Simulation summary

1. V2OTeI2 (#25): LDA+U N(E) within ~0.2 eV of EF 0.848 states/eV per atom